r2SCAN+rVV10 with HSE06 band edges predicts that trigonal NiTe2(0001)/tetragonal AlGaAs2(112) [zincblende (110)] (remark: this method failed a lab check: a barrier's change between two metals on one substrate) has a Schottky barrier Φ_n of 0.93 eV and a Schottky barrier Φ_p of 0.82 eV.